Simulation summary

## Co4Ru3 in C2/m, No. 12, (100)-oriented surface, film 12.4 angstroms in thickness
DFT-PBE results
remark: doubtful: it includes the strain energy of another functional's geometry
surface energy: 2.68 J/m²